1. (100) Y2Si3N4O3 surface (P-421m, no. 113), 3.8 Å film: PBEsol (remark: doubtful: it includes the strain energy of another functional's geometry) surface energy 1.76 J/m2
2. scotlandite (PbSO3), (010) face, 10.6 Å film: PBE (remark: doubtful: it includes the strain energy of another functional's geometry) surface energy 0.27 J/m2
3. Cd2Zn3S4Se (R3m), (11-20) surface, 4.0 Å film: PET-MAD-S 1.6 (machine-learned potential) surface energy 0.37 J/m2
4. (001) Al2Si2O7 surface (C2/c, no. 15), 13.2 Å film: PBEsol surface energy 1.51 J/m2
5. (111) antifluorite K2Te surface, 4.8 Å film: rSCAN (remark: doubtful: it includes the strain energy of another functional's geometry) surface energy 0.16 J/m2
6. (010) In2GaPSb2 surface (Imm2, no. 44), 13.3 Å film: MACE-MPA-0 (machine-learned potential) surface energy 0.37 J/m2
7. (11-20) ordered In0.5Ga0.5N surface (R-3m, no. 166), 6.3 Å film: r²SCAN surface energy 1.52 J/m2
8. TiPdSi2 (Pmn21), (100) surface, 7.8 Å film: PBEsol surface energy 1.37 J/m2